Computed values

Compound  Symmetry  System  Functional  Minimum Li–Ge interatomic distance in charge state 0 [Å]  Magnitude of the Li displacement from its lattice site for defect charge 0 [Å]
zinc blende GeSi  F-43m, #216  lithium on the germanium site (Li_Ge)  r²SCAN  2.50  2.26